c-Si, vanadium interstitial defect, charge 0, spin 5/2, about Td symmetry, nucleus: Si with 4 Si at 2.35 to 2.40 Å and 1 V at 2.72 Å, 2.72 Å from the atom with the most spin, mean of 6 alike by HSE06 (remark: the ground state is unsure; rough, as it's sensitive to the k-mesh; the isotropic part lacks core polarization) → principal ²⁹Si hyperfine value (smallest in size) 3.74 MHz, principal ²⁹Si hyperfine value (middle in size) 7.94 MHz, principal ²⁹Si hyperfine value (largest in size) 8.70 MHz